a mean-field microkinetic model on optB88-vdW//rev-vdW-DF2 (worse than guessing on published processes) run on thermal ALD recipe for Rh on Rh(211) (Rh(acac)3 dose, purge, HCOOH dose, purge), doses: 10 Pa for 2 s then 100 Pa for 10 s, with 5 s purges, acac: acetylacetonate (remark: this model missed its lab check; every site acts as a step edge in the model; the model has no sink for the precursor's carbon, so any that stays limits growth; self-limited growth) finished: net Rh gain per ALD cycle at a substrate temperature of 400 °C = 0.92 atoms/nm²